Calculated properties

At the PBEsol level, a ScHfIrPd(110) slab in #216 (film thickness 9.2 Å) shows a work function Φ of 3.92 eV.